Calculated properties

According to PW91, GaAlB2N4 in No. 1 (P1-ordered, unlike-pair fraction 54%) has a relative energy taking the Cm atomic ordering with 54% unlike-species pairs as zero of -49.27 meV per atom.